Relaxed structures from a DFT study of these cases:
- an O vacancy with added H near the interface of HfO2/SiO2 on Si(001) (model 2)
- an O vacancy near the interface of HfO2/SiO2 on Si(001) (model 2)

They can include metastable forms and reference structures, such as a clean host or a free molecule. Learned potentials proposed many of the starting structures, and made any amorphous part.

A periodic cell (H5Hf33O129Si122, charge -1), relaxed in r2SCAN:
289
Lattice="10.8885 0 0 0 10.8885 0 -0.2638 -0.329 39.0348" pbc="T T T"
O 7.991 8.037 0.23
O 2.789 8.126 0.292
O 2.713 2.634 0.384
Si 1.698 6.95 0.62
Si 9.066 9.228 0.579
Si 7.408 1.68 0.654
Si 9.023 3.495 0.745
Si 6.871 6.932 0.692
Si 1.618 1.482 0.755
Si 3.791 3.774 0.827
Si 3.892 9.248 0.773
Si 10.824 8.081 1.764
Si 5.515 2.582 1.878
Si 8.07 5.295 1.931
Si 10.819 2.592 1.989
Si 2.665 5.372 2.103
Si 5.415 8.089 2.113
Si 2.716 10.79 2.068
Si 8.144 10.817 2.068
Si 9.507 6.697 3.23
Si 4.141 1.267 3.343
Si 1.266 9.399 3.296
Si 9.567 1.209 3.424
Si 1.254 4.003 3.381
Si 6.745 3.976 3.354
Si 4.069 6.69 3.441
Si 6.748 9.494 3.43
Si 2.716 2.639 4.673
Si 8.149 2.618 4.702
Si 10.81 5.379 4.72
Si 2.653 8.074 4.702
Si 8.165 8.066 4.665
Si 5.418 5.314 4.766
Si 0.005 10.741 4.765
Si 5.398 10.817 4.799
Si 1.381 1.257 6.063
Si 6.793 1.287 6.106
Si 4.042 3.976 6.111
Si 9.481 3.993 6.088
Si 1.315 6.717 6.082
Si 6.802 6.71 6.062
Si 4.012 9.426 6.097
Si 9.498 9.403 6.099
Si 0 2.623 7.412
Si 2.683 5.362 7.447
Si 5.41 8.057 7.423
Si 8.139 10.791 7.448
Si 5.436 2.639 7.471
Si 8.134 5.36 7.456
Si -0.026 8.064 7.47
Si 2.692 10.797 7.474
Si 4.077 1.262 8.81
Si 9.515 1.276 8.79
Si 1.339 3.989 8.803
Si 6.79 4.014 8.845
Si 4.055 6.712 8.824
Si 9.499 6.706 8.825
Si 1.32 9.439 8.839
Si 6.771 9.414 8.794
Si 2.733 2.646 10.15
Si 8.208 2.67 10.179
Si -0.039 5.332 10.171
Si 5.415 5.36 10.21
Si 2.697 8.082 10.196
Si 8.134 8.071 10.178
Si 5.429 10.78 10.156
Si 10.817 10.788 10.185
Si 1.317 1.306 11.45
Si 6.834 1.265 11.452
Si 1.3 6.695 11.521
Si 4.087 3.968 11.577
Si 9.546 4.019 11.632
Si 6.8 6.714 11.568
Si 9.451 9.431 11.587
Si 4.071 9.453 11.554
Si 2.641 -0.026 12.805
Si 8.103 -0.028 12.927
Si 0.1 2.647 12.938
Si 5.542 2.576 12.865
Si 2.665 5.346 12.876
Si -0.085 8.017 12.912
Si 5.466 8.106 12.916
Si 8.137 5.371 13
Si 4.034 1.308 14.146
Si 1.311 9.449 14.128
Si 9.574 1.303 14.236
Si 4.073 6.69 14.169
Si 6.713 9.547 14.344
Si 6.848 3.905 14.357
Si 1.448 3.986 14.405
Si 9.458 6.734 14.435
Si 5.043 4.969 15.404
Si 2.792 8.196 15.405
Si 3.476 3.178 15.498
Si 10.697 10.586 15.517
Si 4.889 10.539 15.573
Si 8.527 2.8 15.713
Si 10.703 5.114 15.678
Si 8.325 8.495 15.685
O 3.868 9.308 15.966
O 9.555 9.519 16.049
O 9.595 3.971 16.189
O 1.912 7.464 16.565
H 0.467 0.284 16.715
H 5.315 5.326 16.823
O 5.082 0.419 16.991
O 8.075 1.916 17.005
O 3.85 2.754 17.059
O 7.524 8.278 17.098
Si 0.996 6.342 17.322
Si 4.648 1.66 17.952
O 10.738 7.139 18.154
O 2.02 5.483 18.274
Si 7.577 1.363 18.465
O 7.499 10.613 18.454
Si 7.448 8.989 18.571
O 6.078 2.017 18.652
O 4.006 7.086 18.874
O 3.541 1.37 19.11
O 4.23 9.854 19.343
O 6.208 8.369 19.394
O 8.72 8.421 19.391
Si 2.959 5.996 19.514
O 8.615 1.864 19.585
Si 10.161 7.707 19.555
H 2.49 8.459 19.726
Si 4.605 8.323 19.754
Si 3.607 0.176 20.18
O 3.988 4.922 20.169
O 0.246 8.648 20.339
O 10.401 3.653 20.536
O 9.787 6.399 20.499
O 6.63 5.607 20.695
O 1.848 6.321 20.706
Si 9.619 2.244 20.825
O 2.175 10.637 20.863
O 10.711 1.014 20.983
Si 5.25 4.912 21.192
O 4.244 8.053 21.321
O 4.514 0.596 21.433
Hf 1.892 8.346 21.42
O 5.467 3.366 21.605
Hf 8.098 6.515 21.637
Hf 0.18 5.132 21.761
O 6.866 10.327 21.818
Si 1.003 0.392 21.887
O 8.743 2.266 22.203
O 8.978 8.569 22.312
Si 5.502 0.028 22.546
O 6.703 7.75 22.577
O 0.666 9.861 22.632
O 9.017 5.241 22.746
O 4.949 5.528 22.733
Si 7.524 9.164 22.737
O 1.635 1.436 22.907
O 0.389 7.061 22.918
O -0.057 3.619 23.028
O 2.017 4.847 23.059
O 2.755 7.937 23.31
O 5.889 1.273 23.541
Hf 5.314 3.457 23.545
Hf 4.765 7.614 23.499
O 4.993 9.704 23.495
Hf 9.059 3.254 23.885
Hf 10.414 8.66 23.88
Hf 1.562 3.059 24.078
O 7.108 3.837 24.232
O 7.645 9.752 24.242
O 3.635 2.717 24.318
Hf 1.901 6.394 24.366
O 8.935 7.608 24.888
O 10.715 2.321 25.169
O 3.716 6.508 25.156
O 6.056 7.444 25.199
Hf 6.642 0.416 25.324
O 8.23 1.796 25.276
O 0.557 5.105 25.288
O -0.054 10.114 25.328
O 0.652 7.706 25.552
O 5.163 4.37 25.814
O 9.017 4.417 25.884
O 1.989 3.286 26.107
Hf 9.927 6.257 26.068
Hf 7.501 8.513 26.243
Hf 9.792 0.742 26.256
O 5.784 1.96 26.257
Hf 3.879 2.764 26.409
Hf 7.108 3.599 26.373
O 5.608 10.043 26.427
O 8.186 10.44 26.569
Hf 5.121 6.304 26.698
Hf 0.181 3.642 26.988
Hf 1.113 9.287 27.005
O 3.029 8.852 27.2
O 3.323 1.012 27.302
O 8.972 7.54 27.395
O 6.776 5.222 27.507
O 9.738 2.23 27.658
O 6.307 7.771 27.736
O 0.1 -0.029 27.82
O 10.672 5.486 27.819
Hf 4.439 10.174 28.134
O 3.806 6.26 28.242
O 7.275 2.815 28.299
O 3.838 3.563 28.306
O 0.745 7.969 28.446
O 1.103 2.699 28.514
O 6.456 10.163 29.035
Hf 2.912 1.943 29.192
Hf 9.915 7.101 29.228
Hf 2.706 7.781 29.282
O 2.391 10.023 29.307
Hf 10.546 1.322 29.407
O 4.61 0.876 29.46
Hf 7.148 4.511 29.488
O 8.629 0.76 29.647
Hf 6.614 1.29 29.554
O 4.494 8.614 29.593
O 8.86 5.437 29.717
Hf 6.449 8.167 29.739
Hf 4.131 4.854 29.974
O 5.936 6.078 29.962
O 8.586 8.452 30.006
O 5.628 3.239 30.235
O 1.527 1.259 30.497
O 2.728 6.092 30.542
O 2.881 3.341 30.808
O 10.522 10.479 30.801
O 10.497 2.84 31
O -0.164 6.412 30.953
O 1.769 8.231 31.111
Hf 1.664 10.198 31.213
Hf 8.542 10.307 31.223
O 7.832 3.813 31.35
O 6.986 1.126 31.497
Hf 9.69 4.701 31.534
O 6.812 9.136 31.635
Hf 1.379 2.741 32.005
O 4.96 4.808 32.127
O 3.402 10.343 32.118
Hf 1.524 6.523 32.245
Hf 6.118 2.914 32.281
O 0.769 4.581 32.495
O 5.286 7.504 32.697
O 4.626 1.681 32.819
O 1.168 0.78 32.937
Si 6.194 8.779 33.105
Si 4.711 6.046 33.178
O 8.862 10.368 33.213
Si 4.224 0.191 33.275
O 9.023 5.369 33.266
O 3.134 6.211 33.389
O 0.56 7.607 33.595
O 5.416 10.064 33.72
O 6.529 3.337 34.169
O 7.407 8.457 34.156
Si 1.726 0.97 34.444
O 1.632 2.662 34.416
O 5.588 5.782 34.506
O 3.216 0.399 34.58
Si 8.553 9.562 34.583
Si 9.253 5.158 34.836
O 10.213 3.838 35.03
Si 0.028 7.665 35.096
Si 6.393 4.561 35.19
O 9.915 8.936 35.231
Si 0.829 3.603 35.544
O 10.024 6.386 35.528
O 0.819 0.437 35.667
O 7.881 4.983 35.664
O 1.649 4.945 35.794
O 7.923 10.426 35.833
O 1.323 7.581 36.118
O 5.516 4.297 36.531
Si 1.951 6.22 36.756
O 0.767 2.709 36.896
O 3.572 6.239 36.947
Si 0.279 1.166 37.016
O 9.566 1.109 37.11
Si 8.387 0.011 37.299
Si 4.716 5.246 37.556
O 7.17 0.719 38.141
O 1.192 5.943 38.186
O 9.026 9.684 38.195
O 0.895 0.505 38.356
H 9.143 3.552 38.397
O 5.788 6.125 38.403
O 3.967 4.192 38.508
H 4.261 9.513 38.602

A periodic cell (H5Hf33O129Si122, charge +1), relaxed in r2SCAN:
289
Lattice="10.8885 0 0 0 10.8885 0 -0.2638 -0.329 39.0348" pbc="T T T"
O 7.986 8.023 0.225
O 2.788 8.105 0.277
O 2.702 2.618 0.378
Si 1.697 6.929 0.612
Si 9.062 9.21 0.581
Si 7.401 1.665 0.657
Si 9.017 3.479 0.746
Si 6.868 6.917 0.691
Si 1.61 1.466 0.758
Si 3.784 3.753 0.827
Si 3.886 9.23 0.765
Si 10.823 8.064 1.76
Si 5.51 2.567 1.881
Si 8.067 5.282 1.931
Si 10.815 2.58 1.993
Si 2.663 5.358 2.101
Si 5.41 8.076 2.109
Si 2.713 10.773 2.065
Si 8.142 10.803 2.07
Si 9.505 6.685 3.229
Si 4.136 1.253 3.342
Si 1.263 9.387 3.293
Si 9.562 1.197 3.427
Si 1.251 3.993 3.381
Si 6.74 3.965 3.354
Si 4.066 6.679 3.439
Si 6.744 9.482 3.429
Si 2.715 2.63 4.672
Si 8.147 2.611 4.702
Si 10.81 5.372 4.721
Si 2.652 8.066 4.701
Si 8.164 8.058 4.664
Si 5.417 5.307 4.766
Si 0.005 10.731 4.766
Si 5.397 10.809 4.8
Si 1.379 1.25 6.063
Si 6.791 1.283 6.107
Si 4.041 3.97 6.111
Si 9.479 3.987 6.087
Si 1.315 6.712 6.083
Si 6.801 6.704 6.062
Si 4.011 9.42 6.096
Si 9.499 9.394 6.101
Si 0 2.619 7.411
Si 2.684 5.36 7.447
Si 5.411 8.054 7.423
Si 8.141 10.788 7.446
Si 5.436 2.637 7.475
Si 8.135 5.357 7.456
Si -0.022 8.059 7.476
Si 2.694 10.795 7.475
Si 4.078 1.262 8.813
Si 9.516 1.274 8.789
Si 1.34 3.988 8.801
Si 6.791 4.016 8.848
Si 4.055 6.713 8.825
Si 9.502 6.699 8.829
Si 1.325 9.44 8.844
Si 6.773 9.414 8.791
Si 2.734 2.651 10.151
Si 8.209 2.668 10.178
Si -0.035 5.323 10.177
Si 5.417 5.368 10.212
Si 2.706 8.089 10.203
Si 8.14 8.075 10.173
Si -0.067 10.794 10.188
Si 5.435 10.781 10.157
Si 1.322 1.312 11.456
Si 6.835 1.268 11.455
Si 1.302 6.7 11.518
Si 4.088 3.974 11.575
Si 9.552 4.004 11.639
Si 6.803 6.731 11.566
Si 9.453 9.436 11.584
Si 4.087 9.459 11.565
Si 2.657 -0.012 12.806
Si 8.112 -0.02 12.93
Si 5.54 2.581 12.863
Si 2.674 5.364 12.872
Si -0.079 8.029 12.908
Si 5.493 8.127 12.938
Si 0.098 2.626 12.965
Si 8.132 5.368 12.977
Si 1.325 9.46 14.121
Si 4.034 1.327 14.161
Si 4.094 6.701 14.169
Si 9.572 1.271 14.282
Si 6.848 3.917 14.339
Si 1.458 4 14.397
Si 9.433 6.745 14.41
Si 6.726 9.598 14.382
Si 5.055 4.981 15.407
Si 2.826 8.223 15.383
Si 3.472 3.207 15.498
Si 10.675 5.116 15.627
Si 10.725 10.548 15.555
Si 4.881 10.584 15.617
Si 8.516 2.824 15.692
Si 8.326 8.496 15.698
O 3.88 9.327 16.001
O 9.592 3.99 16.19
O 9.691 9.357 16.181
O 1.919 7.477 16.557
H 0.489 0.245 16.759
H 5.328 5.332 16.831
O 5.033 0.471 17.048
O 8.034 1.993 17.009
O 3.806 2.815 17.083
Si 1.008 6.341 17.244
O 7.552 8.315 17.15
H 10.398 8.127 17.356
Si 4.618 1.741 17.977
O 10.655 7.417 18.011
O 1.851 5.596 18.416
Si 7.553 1.472 18.469
O 7.472 10.715 18.451
Si 7.441 9.106 18.571
O 6.05 2.101 18.681
O 3.714 7.346 18.919
O 3.526 1.496 19.175
O 3.945 9.908 19.22
O 6.14 8.51 19.361
O 8.757 8.621 19.415
O 8.608 1.965 19.58
Si 2.895 6.107 19.581
Si 10.172 7.882 19.632
Si 4.551 8.495 19.706
O 4.027 5.105 20.131
Si 3.53 0.247 20.169
O 0.512 8.688 20.176
O 9.837 6.501 20.43
O 10.413 3.759 20.542
Si 9.603 2.356 20.825
O 6.648 5.651 20.753
O 1.886 6.479 20.819
O 2.137 -0.175 20.919
O 10.675 1.107 21.014
Si 5.211 5.077 21.265
O 4.061 8.36 21.26
O 4.557 0.502 21.377
O 6.961 10.29 21.61
O 5.316 3.533 21.709
Hf 8.147 6.55 21.654
Hf 1.891 8.431 21.682
Hf 0.206 5.187 21.813
Si 0.955 0.479 21.927
O 8.705 2.414 22.18
O 9.08 8.48 22.158
Si 5.669 0.032 22.401
O 6.787 7.839 22.609
Si 7.699 9.222 22.595
O 0.599 9.925 22.639
O 4.879 5.873 22.668
O 9.159 5.362 22.777
O 0.51 7.274 22.928
O 1.614 1.486 22.956
O -0.031 3.627 23.018
O 1.987 4.966 23.087
O 6.114 1.315 23.304
O 2.859 8.131 23.468
Hf 5.416 3.22 23.613
Hf 4.87 7.661 23.63
O 5.351 9.85 23.599
Hf 9.094 3.297 23.913
Hf 10.319 8.796 24.024
O 8.14 9.979 23.957
Hf 1.586 3.139 24.109
O 7.153 3.949 24.206
O 3.623 2.718 24.288
Hf 1.915 6.501 24.436
O 8.902 7.666 24.968
Hf 6.71 0.298 25.154
O 8.253 1.799 25.228
O -0.142 2.37 25.205
O 3.758 6.516 25.18
O 0.592 5.16 25.303
O 6.109 7.45 25.278
O 0.044 10.196 25.392
O 0.614 7.765 25.577
O 5.775 1.939 25.847
O 5.174 4.318 25.856
O 9.042 4.437 25.879
O 2.038 3.327 26.125
Hf 9.936 6.283 26.11
Hf 9.799 0.784 26.269
Hf 7.129 3.566 26.343
Hf 3.893 2.686 26.406
O 5.703 10.014 26.406
Hf 7.459 8.48 26.453
O 8.214 10.401 26.461
Hf 5.118 6.229 26.748
Hf 0.207 3.653 27.017
Hf 1.186 9.368 27.149
O 3.364 0.909 27.244
O 3.086 8.724 27.214
O 6.827 5.187 27.499
O 8.922 7.48 27.476
O 9.705 2.28 27.672
O 10.69 5.484 27.839
O 6.207 7.722 27.838
O 0.047 0.004 27.862
Hf 4.484 10.051 28.118
O 7.129 2.702 28.212
O 3.862 3.428 28.316
O 3.796 6.133 28.251
O 0.717 7.949 28.45
O 1.111 2.643 28.497
O 6.456 10.052 29.044
Hf 2.888 1.813 29.174
O 2.299 9.995 29.179
Hf 9.896 7.066 29.294
Hf 2.696 7.659 29.267
O 4.591 0.752 29.44
Hf 10.499 1.321 29.437
Hf 7.146 4.42 29.477
O 8.595 0.72 29.622
Hf 6.582 1.205 29.566
O 8.856 5.371 29.715
O 4.434 8.553 29.652
Hf 6.381 8.065 29.891
Hf 4.112 4.72 30.002
O 5.93 5.96 29.969
O 8.523 8.364 30.069
O 5.639 3.134 30.245
O 1.489 1.195 30.488
O 2.702 5.986 30.526
O 2.887 3.213 30.801
O 10.485 10.432 30.787
O 10.483 2.789 31.021
O -0.182 6.375 30.988
O 1.78 8.172 31.07
Hf 1.614 10.141 31.189
O 7.835 3.735 31.329
Hf 8.508 10.28 31.254
O 7.002 1.051 31.505
Hf 9.68 4.653 31.552
O 6.768 9.159 31.662
Hf 1.369 2.674 32.022
O 4.938 4.705 32.121
O 3.362 10.329 32.058
Hf 6.129 2.833 32.308
Hf 1.53 6.48 32.256
O 0.787 4.533 32.478
O 5.382 7.39 32.574
O 4.665 1.58 32.84
O 1.121 0.706 32.921
Si 4.74 5.978 33.144
Si 6.18 8.707 33.121
O 8.845 10.326 33.221
Si 4.181 0.107 33.268
O 8.999 5.322 33.261
O 3.174 6.217 33.35
O 0.57 7.583 33.58
O 5.306 9.916 33.738
O 6.536 3.3 34.172
O 7.399 8.414 34.158
Si 1.676 0.903 34.436
O 1.606 2.602 34.38
O 5.615 5.746 34.471
O 3.162 0.323 34.551
Si 8.544 9.522 34.601
Si 9.252 5.117 34.835
O 10.216 3.8 35
Si 0.035 7.631 35.089
Si 6.397 4.527 35.196
O 9.914 8.896 35.219
Si 0.828 3.565 35.529
O 10.03 6.349 35.5
O 0.779 0.391 35.665
O 7.885 4.945 35.668
O 1.651 4.907 35.769
O 7.912 10.389 35.838
O 1.33 7.54 36.098
O 5.505 4.277 36.519
Si 1.954 6.18 36.749
O 0.768 2.67 36.872
O 3.574 6.205 36.928
Si 0.257 1.136 37.021
O 9.545 1.093 37.098
Si 8.372 -0.01 37.308
Si 4.714 5.222 37.561
O 7.155 0.7 38.141
O 1.194 5.912 38.175
O 9.023 9.667 38.194
O 0.877 0.487 38.359
H 9.141 3.536 38.398
O 5.79 6.102 38.397
O 3.964 4.167 38.504
H 4.255 9.498 38.595

A periodic cell (H5Hf33O129Si122, charge +1), relaxed in r2SCAN:
289
Lattice="10.8885 0 0 0 10.8885 0 -0.2638 -0.329 39.0348" pbc="T T T"
O 7.987 8.034 0.226
O 2.786 8.116 0.281
O 2.704 2.627 0.379
Si 1.694 6.941 0.613
Si 9.061 9.224 0.578
Si 7.4 1.679 0.657
Si 9.017 3.491 0.744
Si 6.868 6.929 0.691
Si 1.611 1.475 0.754
Si 3.783 3.766 0.826
Si 3.886 9.241 0.763
Si 10.821 8.075 1.758
Si 5.508 2.578 1.879
Si 8.066 5.292 1.929
Si 10.814 2.587 1.987
Si 2.659 5.367 2.099
Si 5.409 8.086 2.108
Si 2.712 10.782 2.063
Si 8.139 10.813 2.067
Si 9.504 6.693 3.226
Si 4.136 1.26 3.338
Si 1.262 9.393 3.291
Si 9.562 1.206 3.421
Si 1.249 3.999 3.377
Si 6.739 3.973 3.352
Si 4.064 6.686 3.435
Si 6.743 9.49 3.426
Si 2.712 2.635 4.667
Si 8.145 2.615 4.698
Si 10.807 5.376 4.715
Si 2.649 8.069 4.698
Si 8.161 8.063 4.658
Si 5.414 5.312 4.761
Si 0.002 10.737 4.76
Si 5.395 10.814 4.795
Si 1.377 1.254 6.056
Si 6.789 1.284 6.102
Si 4.038 3.972 6.105
Si 9.478 3.991 6.082
Si 1.312 6.712 6.078
Si 6.798 6.708 6.055
Si 4.009 9.423 6.091
Si 9.495 9.4 6.093
Si -0.003 2.62 7.405
Si 2.68 5.356 7.444
Si 8.131 5.358 7.448
Si 5.409 8.056 7.416
Si 8.136 10.789 7.443
Si 5.433 2.638 7.466
Si -0.028 8.061 7.463
Si 2.69 10.796 7.467
Si 4.075 1.26 8.803
Si 9.514 1.275 8.783
Si 1.337 3.982 8.8
Si 6.788 4.013 8.837
Si 4.054 6.71 8.815
Si 9.494 6.705 8.816
Si 1.319 9.438 8.829
Si 6.766 9.414 8.79
Si 2.731 2.637 10.149
Si 8.205 2.668 10.171
Si -0.044 5.328 10.159
Si 5.415 5.362 10.2
Si 2.698 8.084 10.185
Si 8.132 8.072 10.171
Si 5.427 10.783 10.153
Si 10.817 10.786 10.176
Si 6.834 1.265 11.45
Si 1.319 1.29 11.453
Si 1.298 6.696 11.5
Si 4.071 9.453 11.549
Si 4.091 3.965 11.564
Si 9.544 4.017 11.621
Si 6.798 6.716 11.56
Si 9.447 9.436 11.576
Si 2.646 -0.038 12.819
Si 2.659 5.344 12.848
Si 8.107 -0.024 12.925
Si 0.095 2.637 12.925
Si 5.546 2.581 12.861
Si 10.798 8.014 12.89
Si 5.476 8.12 12.91
Si 8.132 5.369 12.987
Si 4.038 1.317 14.147
Si 4.081 6.677 14.136
Si 1.266 9.453 14.141
Si 9.57 1.31 14.24
Si 6.85 3.913 14.356
Si 1.46 3.972 14.375
Si 9.442 6.754 14.413
Si 6.721 9.558 14.353
Si 2.84 8.238 15.321
Si 5.042 4.976 15.4
Si 3.478 3.188 15.488
Si 10.681 10.605 15.543
Si 10.697 5.111 15.587
Si 4.91 10.572 15.579
Si 8.531 2.819 15.708
Si 8.331 8.504 15.693
O 3.888 9.316 15.967
O 9.555 9.525 16.091
O 9.611 3.995 16.18
H 0.47 0.291 16.738
H 5.292 5.35 16.823
O 2.115 7.493 16.776
O 5.062 0.427 17.024
O 8.087 1.948 17.018
O 3.857 2.788 17.06
O 7.548 8.274 17.127
Si 0.936 6.263 17.332
H 2.809 7.558 17.535
Si 4.649 1.698 17.954
O 10.693 7.117 18.111
O 1.967 5.452 18.326
Si 7.585 1.401 18.471
O 7.505 10.643 18.471
Si 7.471 9.026 18.567
O 6.08 2.041 18.661
O 3.643 7.319 18.799
O 3.535 1.445 19.126
O 3.933 9.856 19.2
O 6.124 8.446 19.317
O 8.742 8.466 19.427
Si 2.908 6.013 19.545
Si 10.203 7.743 19.54
O 8.619 1.893 19.598
Si 4.542 8.438 19.649
Si 3.539 0.213 20.145
O 4.128 5.135 20.093
O 0.49 8.618 20.144
O 10.398 3.7 20.537
O 9.852 6.469 20.53
O 1.867 6.369 20.746
Si 9.601 2.295 20.848
O 6.718 5.635 20.751
O 2.146 10.668 20.889
O 10.688 1.06 21.045
Si 5.303 5.005 21.227
O 4.019 8.18 21.161
O 4.572 0.499 21.329
O 5.393 3.442 21.606
Hf 1.866 8.349 21.613
Hf 8.18 6.555 21.697
Hf 0.193 5.121 21.805
O 6.928 10.324 21.766
Si 0.985 0.424 21.926
O 8.701 2.354 22.204
O 9.02 8.546 22.305
Si 5.554 0.011 22.483
O 6.717 7.782 22.57
O 0.643 9.859 22.626
O 4.958 5.642 22.728
Si 7.577 9.182 22.717
O 9.148 5.306 22.805
O 0.5 7.2 22.891
O 1.653 1.417 22.965
O -0.029 3.553 23.002
O 1.994 4.897 23.071
O 2.83 7.998 23.386
O 5.914 1.279 23.459
O 5.073 9.706 23.468
Hf 5.35 3.389 23.555
Hf 4.841 7.604 23.611
Hf 9.093 3.276 23.922
Hf 10.4 8.716 24.006
Hf 1.58 3.081 24.105
O 7.134 3.873 24.208
O 7.758 9.8 24.199
O 3.638 2.737 24.309
Hf 1.915 6.43 24.422
O 8.934 7.629 24.916
O -0.145 2.347 25.206
O 3.74 6.502 25.185
O 6.085 7.45 25.238
Hf 6.678 0.41 25.281
O 8.254 1.808 25.26
O 0.546 5.131 25.266
O -0.003 10.157 25.383
O 0.65 7.73 25.557
O 5.181 4.372 25.824
O 9.02 4.437 25.884
O 5.783 1.974 26.118
O 2.02 3.35 26.115
Hf 9.928 6.271 26.105
Hf 9.805 0.776 26.298
Hf 7.493 8.535 26.33
Hf 3.89 2.757 26.424
Hf 7.114 3.607 26.372
O 5.66 10.039 26.405
O 8.203 10.46 26.565
Hf 5.132 6.284 26.756
Hf 0.201 3.658 27.017
Hf 1.186 9.367 27.138
O 3.087 8.788 27.194
O 3.339 0.987 27.274
O 8.951 7.54 27.426
O 6.803 5.228 27.513
O 9.724 2.278 27.68
O 10.689 5.495 27.829
O 6.271 7.779 27.774
O 0.085 0.022 27.864
Hf 4.467 10.127 28.125
O 7.213 2.786 28.269
O 3.864 3.522 28.319
O 3.81 6.208 28.262
O 0.739 7.955 28.444
O 1.116 2.697 28.514
O 6.452 10.131 29.036
Hf 2.909 1.909 29.194
O 2.31 9.991 29.2
Hf 9.904 7.105 29.271
Hf 2.71 7.724 29.289
Hf 10.52 1.351 29.449
O 4.594 0.825 29.453
Hf 7.155 4.482 29.502
O 8.611 0.764 29.646
Hf 6.598 1.267 29.57
O 4.467 8.606 29.623
O 8.868 5.42 29.715
Hf 6.425 8.141 29.812
Hf 4.133 4.804 30.016
O 5.943 6.045 29.97
O 8.559 8.431 30.033
O 5.637 3.198 30.25
O 1.52 1.239 30.492
O 2.72 6.052 30.548
O 2.889 3.295 30.813
O 10.502 10.479 30.799
O 10.497 2.827 31.025
O -0.17 6.419 30.975
O 1.787 8.218 31.097
Hf 1.633 10.185 31.202
O 7.842 3.787 31.343
Hf 8.521 10.317 31.257
O 6.992 1.096 31.51
Hf 9.694 4.698 31.553
O 6.795 9.153 31.647
Hf 1.382 2.721 32.029
O 4.956 4.774 32.128
O 3.385 10.364 32.064
Hf 6.127 2.886 32.31
Hf 1.53 6.52 32.267
O 0.783 4.574 32.487
O 5.324 7.464 32.647
O 4.638 1.654 32.826
O 1.14 0.745 32.923
Si 6.186 8.757 33.116
Si 4.728 6.026 33.175
O 8.853 10.361 33.225
Si 4.2 0.168 33.261
O 9.013 5.363 33.266
O 3.154 6.217 33.38
O 0.565 7.616 33.592
O 5.363 10.015 33.716
O 6.537 3.329 34.178
O 7.401 8.449 34.157
Si 1.694 0.939 34.438
O 1.612 2.637 34.387
O 5.609 5.773 34.495
O 3.184 0.366 34.553
Si 8.546 9.553 34.602
Si 9.255 5.149 34.84
O 10.215 3.829 35.007
Si 0.033 7.662 35.1
Si 6.399 4.553 35.205
O 9.912 8.927 35.23
Si 0.827 3.592 35.534
O 10.03 6.378 35.515
O 0.794 0.418 35.662
O 7.887 4.974 35.671
O 1.65 4.933 35.775
O 7.911 10.418 35.839
O 1.33 7.568 36.109
O 5.511 4.29 36.529
Si 1.953 6.205 36.752
O 0.769 2.693 36.876
O 3.573 6.225 36.934
Si 0.265 1.155 37.017
O 9.553 1.109 37.101
Si 8.376 0.01 37.308
Si 4.712 5.238 37.562
O 7.158 0.718 38.142
O 1.191 5.929 38.177
O 9.022 9.683 38.194
O 0.884 0.499 38.354
H 9.137 3.548 38.396
O 5.787 6.117 38.401
O 3.96 4.184 38.506
H 4.255 9.508 38.594
